Computed values

Q: What does PBEsol ΔSCF on r2SCAN geometries give for Se on As's site next to a vacancy of Ga in zinc-blende GaAs (F-43m) (charge -2, atom: As with 3 Ga at 2.42 to 2.43 Å, 2.2 Å from the defect) (remark: such values missed their lab check; one k-point can split like atoms by about 0.3 eV)?
A: The As 3d core-level binding energy shift from the defect-free crystal is -1.02 eV.